[r2SCAN on HSE06 geometries] Ge (germanium), Mg at a substitutional site, at the measured lattice, charge -1, spin 1/2, about Cs symmetry, nucleus: Ge with 4 Ge at 2.42 to 2.45 Å, 2.42 Å from the atom with the most spin (remark: not fully relaxed; probably depends on the cell's size; sensitive to the k-mesh; the isotropic part lacks core polarization): isotropic ⁷³Ge hyperfine constant = 0.55 MHz, ⁷³Ge axial hyperfine parameter b (defined by A∥ = a + 2b) = -0.79 MHz